Simulation summary

r2SCAN gives Sn on Zr's site in monoclinic ZrO2 (space group P21/c) (neutral) an on-site force constant of Sn (softest direction) of 18.8 eV/Å², an on-site force constant of Sn (intermediate direction) of 23.6 eV/Å² and an on-site force constant of Sn (stiffest direction) of 24.5 eV/Å².